First-principles data

Calculations on InZnScY (F4̄3m, cubic) (using the YScAgIn cell parameters) with DFT (PBEsol) (remark: doubtful) yield a bulk resistivity at room temperature of 39.4 uOhm cm.
With DFT (PBEsol), we obtain for AlNbZrC (P3̄m1, trigonal) a bulk resistivity at room temperature of 34.4 uOhm cm.
With DFT (PBEsol), we obtain for W₂Zr₂C₃ (Imm2, orthorhombic) a bulk resistivity at room temperature of 53.9 uOhm cm.
Calculations on MoTaNb₂ (C2/m, monoclinic) with DFT (PBEsol) yield a bulk resistivity at room temperature of 11.1 uOhm cm.
Calculations on InZn₂PdSr (Imm2, orthorhombic) with DFT (PBEsol) yield a bulk resistivity at room temperature of 19.6 uOhm cm.
With DFT (PBEsol), we obtain for Al₂Mo₅V (P4̄m2, tetragonal) a bulk resistivity at room temperature of 26.4 uOhm cm.
With r2SCAN meta-GGA, we obtain for TiAs (P6₃/mmc, hexagonal) a bulk resistivity at room temperature of 36.9 uOhm cm.
Calculations on RuPtGa2 (P4/mmm) with r2SCAN meta-GGA yield a bulk resistivity at room temperature of 13.8 uOhm cm.
Calculations on Ru2CuZn (P4mm) with DFT (PBEsol) yield a bulk resistivity at room temperature of 9.6 uOhm cm.
With DFT (PBEsol), we obtain for Ag₂LaSi₂ (I4/mmm, tetragonal) a bulk resistivity at room temperature of 13.2 uOhm cm.
With r2SCAN meta-GGA, we obtain for Pd₃S₂ (R32, rhombohedral) a bulk resistivity at room temperature of 33.7 uOhm cm.
With r2SCAN meta-GGA, we obtain for RhTa (Pnma, orthorhombic) a bulk resistivity at room temperature of 46.4 uOhm cm.
With r2SCAN meta-GGA, we obtain for YAu5 (P4/mmm) a bulk resistivity at room temperature of 15.4 uOhm cm.
In the lab, unstrained NbN (phase not stated) shows a resistivity of 78 μΩ cm. Calculations on WC-type NbN (sheared by +1.5% between the [112̄0] and [11̄00] axes) with DFT (PBEsol) (remark: doubtful) yield a bulk resistivity at room temperature of 30.0 uOhm cm.
With DFT (PBEsol), we obtain for ordered TiSi₀.₅Sn₀.₅ (I4̄m2, tetragonal) (using the Ti₂AlSn cell parameters) a bulk resistivity at room temperature of 46.7 uOhm cm.
Calculations on NiAgGaAl (F-43m) with DFT (PBEsol) yield a bulk resistivity at room temperature of 14.3 uOhm cm.
Calculations on AgScZr2 (P4mm) with r2SCAN meta-GGA yield a bulk resistivity at room temperature of 97.5 uOhm cm.
Calculations on TiCo₂Si₂ (I4/mmm, tetragonal) with DFT (PBEsol) yield a bulk resistivity at room temperature of 15.6 uOhm cm.
Calculations on Al₂La₂Sr (Cmmm, orthorhombic) with DFT (PBEsol) yield a bulk resistivity at room temperature of 91.1 uOhm cm.
With DFT (PBEsol), we obtain for RuW₂Ta (C2/m, monoclinic) a bulk resistivity at room temperature of 16.8 uOhm cm.
Calculations on Zn₂Ni₂Ge (P3̄m1, trigonal) with r2SCAN meta-GGA yield a bulk resistivity at room temperature of 9.3 uOhm cm.
Calculations on ZrTa3Zn2 (Fmm2) with DFT (PBEsol) yield a bulk resistivity at room temperature of 70.3 uOhm cm.
Calculations on ZnRh₃La₂ (R3̄m, rhombohedral) with r2SCAN meta-GGA yield a bulk resistivity at room temperature of 34.0 uOhm cm.
Calculations on SrCaZn2Si2 (P-3m1) with DFT (PBEsol) (remark: doubtful) yield a bulk resistivity at room temperature of 72.5 uOhm cm.
With r2SCAN meta-GGA, we obtain for TiPdCu2 (Pmmn) a bulk resistivity at room temperature of 28.3 uOhm cm.
Calculations on YN2 (C2/c) with r2SCAN meta-GGA yield a bulk resistivity at room temperature of 39.0 uOhm cm.
Calculations on ordered W₀.₅Mo₀.₅Pt (I4/mmm, tetragonal) with r2SCAN meta-GGA yield a bulk resistivity at room temperature of 28.9 uOhm cm.
Calculations on Nb₅VN₃ (Cm, monoclinic) with r2SCAN meta-GGA yield a bulk resistivity at room temperature of 37.0 uOhm cm.
Calculations on Pt₂YSr (Amm2, orthorhombic) (using the CaYPt₂ cell parameters) with DFT (PBEsol) yield a bulk resistivity at room temperature of 15.2 uOhm cm.
Calculations on CuCaCN (P4/nmm, tetragonal) with r2SCAN meta-GGA yield a bulk resistivity at room temperature of 38.8 uOhm cm.
With DFT (PBEsol), we obtain for CuZnSb₂ (Amm2, orthorhombic) a bulk resistivity at room temperature of 14.5 uOhm cm.
With DFT (PBEsol), we obtain for BaCaCu2Si2 (P-3m1) a bulk resistivity at room temperature of 24.2 uOhm cm.